DFT results

At the DFT (r2SCAN) level, LaNiBi2 (P4/nmm) (on the lattice of LaPdBi2) shows a DOS within ~0.2 eV of EF of 0.685 states/eV per atom.